{"compound": "BN", "space_group": "F-43m", "system": "Be on B's site next to a vacancy of N, charge +1, spin 1/2, about C3v symmetry, nucleus: B with 4 N at 1.52 to 1.59 Å, 2.58 Å from the atom with the most spin, mean of 6 alike", "method": "HSE06 hybrid DFT", "quadrupole coupling eQVzz/h of ¹¹B [MHz]": 0.54, "field-gradient asymmetry η": 0.88, "net spin on the atom (in its Voronoi cell) [electrons]": 0.002, "net p spin on the atom (in its PAW sphere) [electrons]": 0.001}